DFT results

[PBE0-D3(BJ)] the gas-phase reaction ZrCpI3 → ZrCpI2 + I: Zr-I distance to the leaving ligand in the reactant = 2.725 Å, total Wiberg-Mayer bond order to the leaving ligand = 1.06, relaxed force constant of the bond that breaks = 147 N/m, Bader charge on the leaving ligand in the reactant = -0.55 e, electronic dissociation energy to unrelaxed fragments = 372 kJ/mol